## C15H26O3S (P1, no. 1), at 0.5 GPa
GW (G0W0@HSE06) results
theoretical energy band gap: 7.42 eV

## VMn2GaO6 (R3)
r²SCAN results
a: 5.062 Å
c: 13.67 Å
mass density: 5.364 g/cc
mean nearest-neighbour distance: 1.936 Å
min. O–1NN distance: 1.910 Å
longest O bond length in the first coordination shell: 2.126 Å

## AuS2Cl (C2221)
r2SCAN+D3(BJ) results
theoretical minimum direct band gap: 1.177 eV

## Zn4SeSTe2 (Aem2, no. 39)
DD-RSH-CAM results
theoretical energy band gap: 2.56 eV

## Mo2IrO6 (P-3m1, no. 164), at 7.5 GPa
r2SCAN+SOC results
remark: not the ground state
net magnetization: 0.43 μB/atom

## ordered Sb2S0.5Se2.5 (C2/m, no. 12)
PET-OMAD-S (machine-learned potential) results
polycrystalline shear modulus in the Voigt-Reuss-Hill approximation: 17.22 GPa
isotropic Young's modulus in the Voigt–Reuss–Hill (VRH) scheme: 43.74 GPa
νH: 0.270
vL (polycrystal): 3.129 km/s
vt (polycrystal): 1.755 km/s
elastic Debye temperature θD: 193.5 K

## LiO2Cl (Cmcm, no. 63)
PBEsol results
static εr: 5.2

## Y3Sc2SiTe5 (C2/m), +0.8% biaxial strain in the (010) plane
N12 results
electronic density of states near the Fermi level (within about 0.4 eV): 0.328 states/eV per atom